Computed values

Task: estimate the r2SCAN with spin–orbit coupling result for holes in Ca2SeS (P4/nmm).
Answer: Seebeck coefficient at 300 K and a carrier concentration of 1e+18 cm⁻³ 461 μV/K, Seebeck coefficient at 300 K and a carrier concentration of 1e+19 cm⁻³ 271 μV/K, Seebeck coefficient at 300 K and a carrier concentration of 1e+20 cm⁻³ 123 μV/K and Seebeck coefficient at 300 K and a carrier concentration of 1e+21 cm⁻³ 32 μV/K

Q: What does HSE06 with spin–orbit coupling give for electrons in AgInTeSe (Cc)?
A: The Seebeck coefficient at 300 K and a carrier concentration of 1e+18 cm⁻³ is -192 μV/K and the Seebeck coefficient at 300 K and a carrier concentration of 1e+19 cm⁻³ is -63 μV/K.

Task: estimate the r2SCAN with spin–orbit coupling result for holes in HfTi3O8 (P-1).
Answer: Seebeck coefficient at 300 K and a carrier concentration of 1e+18 cm⁻³ 656 μV/K, Seebeck coefficient at 300 K and a carrier concentration of 1e+19 cm⁻³ 458 μV/K, Seebeck coefficient at 300 K and a carrier concentration of 1e+20 cm⁻³ 272 μV/K and Seebeck coefficient at 300 K and a carrier concentration of 1e+21 cm⁻³ 120 μV/K

Q: What does HSE06 with spin–orbit coupling give for electrons in SrSi2O5 (Cmce)?
A: The Seebeck coefficient at 300 K and a carrier concentration of 1e+18 cm⁻³ is -387 μV/K, the Seebeck coefficient at 300 K and a carrier concentration of 1e+19 cm⁻³ is -198 μV/K and the Seebeck coefficient at 300 K and a carrier concentration of 1e+20 cm⁻³ is -66 μV/K.

Q: What does r2SCAN with spin–orbit coupling give for electrons in Mg2CdO3 (Cc)?
A: The Seebeck coefficient at 300 K and a carrier concentration of 1e+18 cm⁻³ is -347 μV/K, the Seebeck coefficient at 300 K and a carrier concentration of 1e+19 cm⁻³ is -163 μV/K and the Seebeck coefficient at 300 K and a carrier concentration of 1e+20 cm⁻³ is -46 μV/K.

Task: estimate the HSE06 with spin–orbit coupling result for electrons in cubic BaSnO3.
Answer: Seebeck coefficient at 300 K and a carrier concentration of 1e+18 cm⁻³ -291 μV/K, Seebeck coefficient at 300 K and a carrier concentration of 1e+19 cm⁻³ -118 μV/K and Seebeck coefficient at 300 K and a carrier concentration of 1e+20 cm⁻³ -30 μV/K

Task: estimate the r2SCAN with spin–orbit coupling result for holes in Mg6SnO8 (Fm-3m).
Answer: Seebeck coefficient at 300 K and a carrier concentration of 1e+18 cm⁻³ 756 μV/K, Seebeck coefficient at 300 K and a carrier concentration of 1e+19 cm⁻³ 558 μV/K, Seebeck coefficient at 300 K and a carrier concentration of 1e+20 cm⁻³ 359 μV/K and Seebeck coefficient at 300 K and a carrier concentration of 1e+21 cm⁻³ 160 μV/K

Q: What does HSE06 with spin–orbit coupling give for holes in Cu3VSe2S2 (Cmm2)?
A: The Seebeck coefficient at 300 K and a carrier concentration of 1e+18 cm⁻³ is 455 μV/K, the Seebeck coefficient at 300 K and a carrier concentration of 1e+19 cm⁻³ is 266 μV/K, the Seebeck coefficient at 300 K and a carrier concentration of 1e+20 cm⁻³ is 141 μV/K and the Seebeck coefficient at 300 K and a carrier concentration of 1e+21 cm⁻³ is 69 μV/K.

Q: What does r2SCAN with spin–orbit coupling give for electrons in Ag3Sc(PO4)2 (C2/m)?
A: The Seebeck coefficient at 300 K and a carrier concentration of 1e+18 cm⁻³ is -433 μV/K, the Seebeck coefficient at 300 K and a carrier concentration of 1e+19 cm⁻³ is -240 μV/K, the Seebeck coefficient at 300 K and a carrier concentration of 1e+20 cm⁻³ is -85 μV/K and the Seebeck coefficient at 300 K and a carrier concentration of 1e+21 cm⁻³ is -20 μV/K.

Task: estimate the HSE06 with spin–orbit coupling result for holes in Cd2ZnTe3 (Cc).
Answer: Seebeck coefficient at 300 K and a carrier concentration of 1e+18 cm⁻³ 460 μV/K, Seebeck coefficient at 300 K and a carrier concentration of 1e+19 cm⁻³ 267 μV/K, Seebeck coefficient at 300 K and a carrier concentration of 1e+20 cm⁻³ 103 μV/K and Seebeck coefficient at 300 K and a carrier concentration of 1e+21 cm⁻³ 29 μV/K

Q: What does r2SCAN with spin–orbit coupling give for holes in RuAsP (Pmn21) (remark: The undoped crystal's own electrons and holes change the coefficient by 10 μV/K or more up to 10¹⁸ per cm³ at 600 K and up to 10¹⁹ at 900 K, and the second set's often at heavier doping and lower temperature too. Those values hang on the gap, and on giving electrons and holes the same relaxation time. r2SCAN usually makes a gap too narrow. HSE06 gives these bands a gap of 0.98 eV)?
A: The Seebeck coefficient at 300 K and a carrier concentration of 1e+18 cm⁻³ is 495 μV/K, the Seebeck coefficient at 300 K and a carrier concentration of 1e+19 cm⁻³ is 305 μV/K, the Seebeck coefficient at 300 K and a carrier concentration of 1e+20 cm⁻³ is 162 μV/K and the Seebeck coefficient at 300 K and a carrier concentration of 1e+21 cm⁻³ is 87 μV/K.

Task: estimate the r2SCAN with spin–orbit coupling result for electrons in Y3CuGeS7 (P63).
Answer: Seebeck coefficient at 300 K and a carrier concentration of 1e+18 cm⁻³ -534 μV/K, Seebeck coefficient at 300 K and a carrier concentration of 1e+19 cm⁻³ -339 μV/K, Seebeck coefficient at 300 K and a carrier concentration of 1e+20 cm⁻³ -169 μV/K and Seebeck coefficient at 300 K and a carrier concentration of 1e+21 cm⁻³ -74 μV/K

Task: estimate the r2SCAN with spin–orbit coupling result for holes in AlPO4 (P21).
Answer: Seebeck coefficient at 300 K and a carrier concentration of 1e+18 cm⁻³ 710 μV/K, Seebeck coefficient at 300 K and a carrier concentration of 1e+19 cm⁻³ 512 μV/K, Seebeck coefficient at 300 K and a carrier concentration of 1e+20 cm⁻³ 314 μV/K and Seebeck coefficient at 300 K and a carrier concentration of 1e+21 cm⁻³ 124 μV/K

Q: What does r2SCAN with spin–orbit coupling give for holes in AlSnSe2 (I4/mcm) (remark: The undoped crystal's own electrons and holes change the coefficient by 10 μV/K or more up to 10²¹ per cm³ at 300 K, up to 10²¹ at 600 K and up to 10²¹ at 900 K, and the second set's often at heavier doping and lower temperature too. Those values, of which some even have their sign reversed, hang on the overlap, and on giving electrons and holes the same relaxation time. r2SCAN can close a real gap. HSE06 gives these bands no gap)?
A: The Seebeck coefficient at 300 K and a carrier concentration of 1e+18 cm⁻³ is -5 μV/K, the Seebeck coefficient at 300 K and a carrier concentration of 1e+19 cm⁻³ is -5 μV/K, the Seebeck coefficient at 300 K and a carrier concentration of 1e+20 cm⁻³ is -5 μV/K and the Seebeck coefficient at 300 K and a carrier concentration of 1e+21 cm⁻³ is -3 μV/K.

Q: What does r2SCAN with spin–orbit coupling give for holes in CaMg2Ga2N4 (Cm)?
A: The Seebeck coefficient at 300 K and a carrier concentration of 1e+18 cm⁻³ is 739 μV/K, the Seebeck coefficient at 300 K and a carrier concentration of 1e+19 cm⁻³ is 540 μV/K, the Seebeck coefficient at 300 K and a carrier concentration of 1e+20 cm⁻³ is 344 μV/K and the Seebeck coefficient at 300 K and a carrier concentration of 1e+21 cm⁻³ is 155 μV/K.

Task: estimate the r2SCAN with spin–orbit coupling result for electrons in Ag2SiTe3 (Cc) (remark: The undoped crystal's own electrons and holes change the coefficient by 10 μV/K or more up to 10¹⁹ per cm³ at 900 K, and the second set's often at heavier doping and lower temperature too. Those values hang on the gap, and on giving electrons and holes the same relaxation time. r2SCAN usually makes a gap too narrow. HSE06 gives these bands a gap of 0.94 eV).
Answer: Seebeck coefficient at 300 K and a carrier concentration of 1e+18 cm⁻³ -226 μV/K, Seebeck coefficient at 300 K and a carrier concentration of 1e+19 cm⁻³ -87 μV/K, Seebeck coefficient at 300 K and a carrier concentration of 1e+20 cm⁻³ -86 μV/K and Seebeck coefficient at 300 K and a carrier concentration of 1e+21 cm⁻³ -41 μV/K